ordered Ta0.375Nb0.625 [P4/mmm] by mBEEF => computed E_gap 0.00 eV